First-principles data

Calculations on Y2Te3 in C2/c with r2SCAN+rVV10 yield an effective electron mass at 2° to the [101] direction of 0.24 m_0, an effective mass of electrons along the crystallographic b axis of 0.26 m_0 and a me* along [10−1] of 0.93 m_0.

Calculations on triclinic C8H9N3O2 in P-1 with r2SCAN+rVV10 yield a conduction-band effective mass at 7° from the a axis of 4.0 m_0, an effective electron mass along a direction 15° from [010] of 22 m_0 and a me* at 14° from the ab-plane normal of 32 m_0.